Calculated properties

r²SCAN+rVV10 predicts that monoclinic BaSnS2 in P2_1/c has a formation energy of -1.53 eV/atom.
r²SCAN+rVV10 gives monoclinic BiScS2 in C2/c a formation energy of -1.44 eV/atom.
r²SCAN+rVV10 predicts that hexagonal YBr2F in P6_3/mmc has a formation energy of -2.94 eV/atom.
r2SCAN meta-GGA gives a random mixed crystal of ScAs0.267S0.733 in Fm-3m a formation energy of -1.98 eV/atom.
r2SCAN meta-GGA gives a random mixed crystal of Ba0.095Sr0.905TiO3 in Pm-3m a formation energy of -3.45 eV/atom.
r2SCAN meta-GGA gives monoclinic Sc6As2S in C2/m a formation energy of -1.21 eV/atom.
r²SCAN+rVV10 gives skippenite (Bi2TeSe2) a formation energy of -0.35 eV/atom. As measured, Bi2TeSe2 (R-3m) has a formation enthalpy of -128 kJ/mol.
r²SCAN+rVV10 gives a random mixed crystal of SnO0.152Se1.848 in P-3m1 a formation energy of -0.51 eV/atom.
r²SCAN+rVV10 predicts that orthorhombic ordered GeSe0.5S0.5 in Pmc2_1 has a formation energy of -0.24 eV/atom.
r2SCAN meta-GGA predicts that monoclinic AgMn(PO4)2 in C2/m has a formation energy of -1.89 eV/atom.
r2SCAN meta-GGA gives a random mixed crystal of Ca1.5Sr0.5SiO4 in P2_1/c a formation energy of -3.30 eV/atom.
r²SCAN+U predicts that SrV3O8 in C2/m has a formation energy of -2.63 eV/atom.